Formula & Symmetry & System & Functional & Remark & Calculated HOMO-LUMO gap [eV] \\
\hline
MgCd$_{3}$Zn$_{4}$O$_{8}$ & Cm & Cu$_{\mathrm{Zn}}$ (site 1 of 3), 25% Cu-doped & PBEsol & - & 0.000 \\
WMoO$_{6}$ & P4cc & vanadium on the W site, 1 of 4 replaced & optB88-vdW & doubtful: the moment doesn't fit the electron count, so bands are partly filled on this k-mesh & 0.000 \\